First-principles data

Q: What does PBEsol give for CoCuYBaO₅ (space group P4mm) (remark: doubtful)?
A: The magnetic moment is 0.0 μB/atom.

Q: What does BLYP give for CrGeTe2 (space group Pnnm) (-0.8% biaxial strain in the (001) plane)?
A: The magnetic moment is 1.0 μB/atom.

Q: What does PBEsol give for Sr2TiCoO6 (space group P4/mmm) (+4.5% uniaxial strain along [001], other dimensions held) (remark: doubtful: the k-mesh, or the interpolation on it, may be too coarse)?
A: The magnetic moment is 0.2 μB/atom.

Task: estimate the r²SCAN result for ReTiS₃Se (space group P3m1).
Answer: magnetic moment 0.1 μB/atom

Task: estimate the SCAN result for Ni₃TeO₆ (nickel orthotellurate) (space group R3) (-3% isotropic strain within the (0001) plane).
Answer: magnetic moment 0.2 μB/atom

Q: What does LDA give for ReMo₂NbS₈ (space group P3m1)?
A: The magnetic moment is 0.0 μB/atom.

Task: estimate the PBE0 result for double perovskite strontium nickel tungstate (space group I4/m) (remark: not the ground state).
Answer: magnetic moment 0.2 μB/atom

Q: What does PBE give for CrAuTe₂ (space group P-3m1) (+1% isotropic strain within the (11-20) plane)?
A: The magnetic moment is 0.8 μB/atom.

Q: What does PBEsol give for LiNiO2 (space group P4/mmm) (+1.5% biaxial strain in the (110) plane)?
A: The magnetic moment is 0.0 μB/atom.

Task: estimate the PBE+D3(BJ) result for VMo₂NbS₈ (space group P-6m2).
Answer: magnetic moment 0.1 μB/atom

Task: estimate the PBEsol result for MnO (space group R-3m).
Answer: magnetic moment 0.0 μB/atom

Task: estimate the LDA result for Co₁₂Hf₂P₇ (space group P-6) (ferromagnetic).
Answer: magnetic moment 0.2 μB/atom